Simulation summary

We ran HSE on bismuth sesquioxide (Cmcm) and found that its heat of formation is -1.1 eV/atom. Measurements on Bi2O3 (P21/c) find a formation enthalpy of -573.9 kJ/mol. We ran r²SCAN on the (100) surface of RhV4S8 (P-1) and found that its non-dissociative H$_2$ adsorption energy with the r2SCAN functional is -0.13 eV. We ran HSE on AlCaGeN$_3$ (P2$_1$) and found that its theoretical direct band gap is 4.68 eV. We ran r²SCAN+rVV10 on Ru$_4$PoTe$_7$ (R3) and found that its total magnetic moment per atom is 0.0 μB per atom. We ran r²SCAN on Sm$_3$Si$_6$N$_{11}$ (P4bm) and found that its V/N is 12 Å3/atom. When calcium indium oxide(210) surface (Fd-3m) is calculated with r²SCAN (remark: may be polar), the surface energy σ is 1.5 J m⁻². We ran r²SCAN+rVV10 on Ga$_2$PtIrMg$_3$Li (P-4m2) and found that its V/N is 15 Å3/atom. When NiMg$_2$N$_2$(10-10) surface (R-3m) is calculated with r²SCAN+rVV10, the surface energy σ is 1.4 J m⁻². When CaSr$_8$BaSi$_4$Se$_8$ (Pmn2$_1$) is calculated with r²SCAN, the heat of formation is -1.8 eV/atom. We ran r²SCAN+rVV10 on Zn$_3$LaP$_3$(10-11) surface (P6$_3$/mmc) (remark: may be polar) and found that its surface energy σ is 1.0 J m⁻². We ran r²SCAN on the (120) surface of CoNi2B (Pnma) and found that its surface energy σ is 2.6 J m⁻². When TiInScO$_5$(101) surface (Pnma) is calculated with r²SCAN, the surface energy σ is 0.8 J m⁻². We ran r²SCAN+rVV10 on CdYAsSe (C2/m) and found that its total magnetic moment per atom is 0.0 μB per atom. We ran r²SCAN on CdS$_2$ (P-42$_1$m) and found that its total magnetic moment per atom is 0.0 μB per atom. When sodium lanthanum titanate (C2/m) is calculated with r²SCAN, the V/N is 12 Å3/atom. When W$_2$La$_2$O$_9$(110) surface (P2$_1$/c) is calculated with r²SCAN, the surface energy σ is 0.9 J m⁻². We ran r²SCAN on Co$_4$Fe$_3$Mn (R-3m) and found that its average vacancy-set energy is 2.18 eV. When α-beryllium dichloride (Ibam) is calculated with HSE06+D3, the theoretical direct band gap is 8.11 eV, the crystal density is 2.04 g/cm^3 and the energy above the convex hull of competing phases is 13 meV/atom. Experimentally, BeCl2 (Ibam) has a density of 1.89 g/cm³ (α' (metastable, orthorhombic body-centred, SiS2 type), X-ray). When calcium thioaluminate (P-3m1) is calculated with r²SCAN+rVV10, the heat of formation is -1.5 eV/atom. We ran r²SCAN on Cu$_3$ReAs$_2$Se$_2$ (Cmm2) and found that its crystal density is 6.72 g/cm^3, its energy above the convex hull of competing phases is 46 meV/atom and its atomization energy per atom is 3.89 eV/atom. When Ta7Te4Se9 (R3) is calculated with r²SCAN+rVV10, the total magnetic moment per atom is 0.0 μB per atom. When Pd$_2$LaCaSb (Imm2) is calculated with r²SCAN, the total magnetic moment per atom is 0.0 μB per atom. We ran r²SCAN+rVV10 on Mg$_3$Ca$_3$Te$_2$O$_{12}$ (P1) and found that its heat of formation is -2.5 eV/atom. When CsInSn3Se2S6 (P-3m1) is calculated with HSE, the theoretical energy band gap is 2.0 eV.